Formula, Space group, System, Functional, Result
wurtzite MgSe, P63mc, "+3.6% biaxial strain in the (11-20) plane, other dimensions held", PET-OMat-S (machine-learned potential), ΔE vs. the undeformed cell 20.39 meV per atom; mean in-plane normal stress in the tension-positive convention 3.149 GPa
Hf2GeS4Se2, Cm, -0.5% uniaxial strain along [010], vdW-DF, ΔE vs. the undeformed cell 0.214 meV per atom; axial stress under uniaxial loading (tensile positive) -0.546 GPa
GaGeO3, P-31m, "-3.6% uniaxial strain along [11-20], other dimensions held", SevenNet-0 (machine-learned potential), ΔE vs. the undeformed cell 11.79 meV per atom; axial stress under uniaxial loading (tensile positive) -8.185 GPa
zinc-blende CdS, F-43m, +1.6% uniaxial strain along [111], DFT-LDA, ΔE vs. the undeformed cell 1.288 meV per atom; axial stress under uniaxial loading (tensile positive) 1.185 GPa